Simulation summary

1. BN in F-43m, interstitial Ni, charge +2, 2 unpaired electrons: hybrid DFT (HSE06) Ni self-force constant (same in all directions) 45.5 eV/Å²
2. 3C-SiC in F-43m, Ni on Si's site, charge +2: hybrid DFT (HSE06) (remark: from a small supercell, whose images affect the defect strongly) Ni self-force constant (same in all directions) 16.5 eV/Å²
3. monoclinic hafnium oxide, Ni_{i} center, defect charge of +2: DFT-PBEsol on-site spring constant k_min of nickel in the most compliant direction 9.5 eV/Å², on-site force constant of Ni along the intermediate principal axis 32.0 eV/Å², Ni self-force constant along the stiffest principal axis 36.4 eV/Å²
4. wurtzite gallium nitride, Ni_{Ga} center, neutral defect with 3 unpaired electrons: DFT (r2SCAN) on-site spring constant k_min of nickel in the most compliant direction 14.4 eV/Å², on-site force constant of Ni along the intermediate principal axis 14.9 eV/Å², Ni self-force constant along the stiffest principal axis 14.9 eV/Å²
5. diamond cubic silicon, Ni_{i} center, uncharged: DFT-PBEsol (remark: rough, as an atom is too loosely held to be harmonic) on-site spring constant k_min of nickel in the most compliant direction 1.2 eV/Å², on-site force constant of Ni along the intermediate principal axis 7.5 eV/Å², Ni self-force constant along the stiffest principal axis 7.5 eV/Å²
6. MgO in Fm-3m, interstitial Ni, neutral: DFT (r2SCAN) (remark: rough, as an atom is too loosely held to be harmonic) on-site spring constant k_min of nickel in the most compliant direction 5.9 eV/Å², on-site force constant of Ni along the intermediate principal axis 27.6 eV/Å², Ni self-force constant along the stiffest principal axis 30.5 eV/Å²
7. c-boron arsenide, Ni_{i} center, uncharged: DFT (r2SCAN) (remark: rough, as an atom is too loosely held to be harmonic) Ni self-force constant (same in all directions) 3.0 eV/Å²